compound & symmetry & theory & result & observed \\
\hline
Cd4SnS4Te & No. 160 & GGA-PBEsol & elastic constant C33 107.8 GPa; elastic constant C44 32.81 GPa; ν (Hill average) 0.323; polycrystalline P-wave velocity 4.202 km/s; transverse sound velocity vt of the polycrystalline aggregate 2.151 km/s; θD^el 257.1 K & - \\
Mg2GeSe4 & I-42m & LDA & elastic constant C33 32.28 GPa; elastic constant C44 19.14 GPa; ν (Hill average) 0.344; polycrystalline P-wave velocity 3.343 km/s; transverse sound velocity vt of the polycrystalline aggregate 1.631 km/s; θD^el 183.8 K & - \\
gamma-molybdenum monocarbide & No. 187 & GGA-PBEsol & elastic constant C33 901.9 GPa; elastic constant C44 273.5 GPa; highest zone-center phonon frequency of the computed cell 635.3 cm⁻¹; ν (Hill average) 0.218; polycrystalline P-wave velocity 9.029 km/s; transverse sound velocity vt of the polycrystalline aggregate 5.422 km/s & MoC (hexagonal): Poisson's ratio 0.204 \\
hafnium zirconium oxide Hf2Zr2O & No. 123 & GGA-PBEsol & elastic constant C33 216.7 GPa; elastic constant C44 87.91 GPa; ν (Hill average) 0.276; polycrystalline P-wave velocity 4.848 km/s; transverse sound velocity vt of the polycrystalline aggregate 2.697 km/s; θD^el 341.7 K & - \\
titanium niobium nitride TiNb2N3 & No. 186 & GGA-PBEsol & elastic constant C33 445.9 GPa; elastic constant C44 29.47 GPa; ν (Hill average) 0.430; polycrystalline P-wave velocity 6.676 km/s; transverse sound velocity vt of the polycrystalline aggregate 2.346 km/s; θD^el 342.1 K & - \\
Y-Zn-Ga compound Y3Zn2Ga & No. 123 & GGA-PBEsol & elastic constant C33 99.98 GPa; elastic constant C44 55.69 GPa; ν (Hill average) 0.271; polycrystalline P-wave velocity 4.498 km/s; transverse sound velocity vt of the polycrystalline aggregate 2.523 km/s; θD^el 298.8 K & - \\
Ti6GaSi & P-6m2 & GGA-PBEsol & elastic constant C33 260.1 GPa; elastic constant C44 64.33 GPa; ν (Hill average) 0.401 & - \\
CaSc2Au3 & P4/mmm & GGA-PBEsol & elastic constant C33 139.7 GPa; elastic constant C44 35.11 GPa; ħω_p (directional average) 4.839 eV; basal-plane Drude plasma energy ħω_p 5.490 eV; Drude plasma frequency for light polarized along c 3.158 eV; (ρλ)_avg over directions 12.13 10⁻¹⁶ Ω m² & - \\
ruthenium germanide Ru2Ge & No. 189 & GGA-PBEsol & elastic constant C33 358.8 GPa; elastic constant C44 120.0 GPa; ν (Hill average) 0.345; polycrystalline P-wave velocity 5.798 km/s; transverse sound velocity vt of the polycrystalline aggregate 2.818 km/s; θD^el 390.4 K & - \\
W-Mo-Ru compound W3Mo2Ru & No. 123 & GGA-PBEsol & elastic constant C33 428.4 GPa; elastic constant C44 126.3 GPa; ħω_p (directional average) 4.643 eV; basal-plane Drude plasma energy ħω_p 4.871 eV; Drude plasma frequency for light polarized along c 4.147 eV; (ρλ)_avg over directions 8.963 10⁻¹⁶ Ω m² & - \\
barium tantalum bismuth oxide BaTaBiO6 & No. 149 & HSE & elastic constant C33 85.91 GPa; elastic constant C44 28.02 GPa; ν (Hill average) 0.319; polycrystalline P-wave velocity 4.332 km/s; transverse sound velocity vt of the polycrystalline aggregate 2.234 km/s; θD^el 292.1 K & - \\
Cd4HgSe5 & I-4 & GGA-PBEsol & elastic constant C33 63.32 GPa; elastic constant C44 22.30 GPa; ν (Hill average) 0.366; polycrystalline P-wave velocity 3.428 km/s; transverse sound velocity vt of the polycrystalline aggregate 1.574 km/s; θD^el 173.4 K & - \\